Q: What does GGA-PBEsol give for Na3Ba3BiP2 in P-6 (+1.8% shear strain between [0001] and [11-20])?
A: The mean distance to the nearest neighbour is 3.144 Å, the shortest distance from P to its first shell of neighbours is 3.028 Å and the longest distance from P to its first shell of neighbours is 3.388 Å.